First-principles data

Within r2SCAN+U, Ni7GeO12 (space group P1) is found to have a maximum magnetic moment on an individual atom of 1.63 μ_B, a spontaneous magnetization of 0.51 T and a lowest energy among non-FM spin configurations, referenced to FM of 3 meV per magnetic atom.
SrRh2Bi2 (space group P4/nmm) was studied in DFT (r2SCAN) (remark: the magnetic order is undecided), where its maximum magnetic moment on an individual atom equals 0.33 μ_B, its spontaneous magnetization equals 0.00 T, its absolute DOS spin polarization at EF equals 0.00 % and its lowest energy among non-FM spin configurations, referenced to FM equals -1 meV per magnetic atom.